DFT results

Compound & Case & Method & Remark & Transition level above valence band of amorphous Si3N4 (+1/0) [eV] \\
\hline
Si dangling bond (backed by three N) with added S near the interface of SiO2 on Si3N4 & 2.0 Å into the amorphous Si3N4 from interface 1 & hybrid DFT (HSE06) & one site in one model; the glass itself may hold the carrier; a lower structure may be missing; the passivant also bonds to other atoms; this method missed its lab check & 0.98 \\